Calculated properties

otherwise H-covered Si(110), band of the bend of SiH bonded to three Si (4 modes per cell) at the reacting site after the step SnH4(g) → SnH3* + H* (at two bonded surface atoms (bare Si and bare Si)), 1.3 nm² cell | rev-vdW-DF2 (remark: the product may have lower forms) | intensity-weighted ⟨ν̃_harm⟩ 608 1/cm
α-cristobalite SiO2(101) slab bearing 4.9 single silanols (≡Si-OH) per square nanometer of surface, band of the C-C stretch of CH bonded to two C and Hf (the higher in wavenumber of 2 such; 4 modes per cell) at the reacting site after the step O-H* + HfCp2Me2 → O-Hf(C5H5)2Me* + CH4, 1.6 nm² supercell | rev-vdW-DF2 (remark: such values missed their lab check in r2SCAN+rVV10; the product may have lower forms) | intensity-weighted ⟨ν̃_harm⟩ 1365 1/cm
β-Si3N4(0001) with NH2 and NH coverages of 6.0 and 6.0 nm⁻², band of the Mo-N stretch of N bonded to Mo and Si (mixed with the Si-N stretch of N bonded to Mo and Si; twist of NH2 bonded to two Si; one mode per cell) at the reacting site before the step N-MoF5* + NH3 → N-MoF4(NH2)* + HF (earlier: MoF6 binds at N-H and loses F as HF; one surface proton had also moved), 1.5 nm² supercell | PBEsol (remark: such values missed their lab check in r2SCAN+rVV10) | harmonic vibrational frequency 1071 1/cm
a-InGaZnO4 (6.9 OH/nm²), band of the torsion of OH bonded to Ga (one mode per cell) at the reacting site before the step O-HfCl3* + H2O → O-HfCl2(OH)* + HCl (earlier: HfCl4 binds at O-H and loses Cl as HCl), 1.2 nm² supercell | PBEsol (remark: such values missed their lab check in r2SCAN+rVV10; one small patch, and a learned potential made the glass; other bonds also changed, which the equation doesn't show) | harmonic vibrational frequency 657 1/cm
hydroxylated monoclinic HfO2(-111) slab carrying 2.3 bridging and 2.3 terminal OH groups per square nanometer, band of the C-H stretch of CH2 bonded to C and Ga (mixed with the C-H stretch of CH3 bonded to C; the higher in wavenumber of 2 such; one mode per cell) at the reacting site after the step O-H* + GaEt3 → O-GaEt2* + C2H6, 1.3 nm² supercell | rev-vdW-DF2 (remark: such values missed their lab check in r2SCAN+rVV10; the product may have lower forms) | harmonic vibrational frequency 2943 1/cm
2H-S2W, C incorporated on the S sublattice adjacent to C incorporated on the S sublattice, 2H polytype, at the measured lattice, charge 0, D3h symmetry, local vibrational mode: the highest of 5, shared by the defect's C and C, 2-fold degenerate | PBEsol | harmonic frequency 712 1/cm
CaF2 (Fm-3m), O on F's site next to Y on Ca's site, charge +1, Cs symmetry, local vibrational mode: the only one | HSE06 at r2SCAN's lattice (remark: may lie within the host's longitudinal optical band) | harmonic frequency 457 1/cm
hexagonal La2O3, Zr incorporated on the La sublattice adjacent to a H interstitial defect, charge 0, C1 but nearly Cs symmetry, local vibrational mode: the highest of 5 | PBEsol at r2SCAN's lattice (remark: the structure may be metastable in r2SCAN) | vibrational wavenumber in the harmonic approximation using a cell with 70 sites and a single k point 1060 1/cm
α-Al2O3 (R-3c, rhombohedral), C incorporated on the Al sublattice adjacent to La incorporated on the Al sublattice, charge -1, C1 symmetry, local vibrational mode: the 2nd highest of 2, an asymmetric O-C-O stretch | HSE06 at r2SCAN's lattice (remark: its lab check passed, but had no case like this) | harmonic frequency 1107 1/cm
diamond-cubic Ge, F interstitial defect adjacent to an O interstitial defect, at the measured lattice, charge -1, Cs symmetry, local vibrational mode: the 2nd highest of 2 | RPBE (remark: the cell may be too small) | vibrational wavenumber in the harmonic approximation using a cell with 64 sites and a single k point 444 1/cm
adsorbate-free Ru(0001), band of the bend of CH bonded to two C and Ru (the 6th highest in wavenumber of 7 such; 3 modes per cell) at the reacting site after the step C5H5* → C5H4* + H* (earlier: Cp is adsorbed alone), 1.0 nm² supercell | rev-vdW-DF2 (remark: such values missed their lab check in r2SCAN+rVV10; the product may have lower forms) | intensity-weighted ⟨ν̃_harm⟩ 740 1/cm
zinc blende GeSi, B incorporated on the Ge sublattice adjacent to a Si vacancy, an ordered alloy, charge +1, C3v symmetry, local vibrational mode: the 3rd highest of 4, in a phonon gap | PBEsol at r2SCAN's lattice (remark: its lab check passed, but had no case like this) | vibrational wavenumber in the harmonic approximation using a cell with 64 sites and a single k point 271 1/cm
adsorbate-free Mo(110), band of the skeletal bend at N bonded to two C and two Mo (mixed with the Mo-N stretch of N bonded to two C and two Mo; the lower in wavenumber of 2 such; one mode per cell) at the reacting site after the step NMe2* → MeN=CH2* + H* (earlier: NMe2 is adsorbed alone), 1.1 nm² supercell | PBEsol (remark: such values missed their lab check in r2SCAN+rVV10; the product may have lower forms) | harmonic vibrational frequency 386 1/cm
zinc blende CdTe, Cl incorporated on the Te sublattice adjacent to a H interstitial defect, charge 0, Cs symmetry, local vibrational mode: the 3rd highest of 4, a bend or wag of H across its bonds to Cd and Cd | RPBE at r2SCAN's lattice | vibrational wavenumber in the harmonic approximation using a cell with 64 sites and a single k point 391 1/cm
hexagonal GaN, B incorporated on the Ga sublattice adjacent to a Be interstitial defect, charge +2, Cs symmetry, local vibrational mode: the 2nd highest of 13, mainly a stretch of N-Be | RPBE at r2SCAN's lattice | harmonic frequency 850 1/cm